Computed values

Calculations on Hg$_3$SSe$_2$ [Cc, monoclinic] with r2SCAN meta-GGA yield a max. Γ phonon freq. (computed cell) of 255.2 1/cm.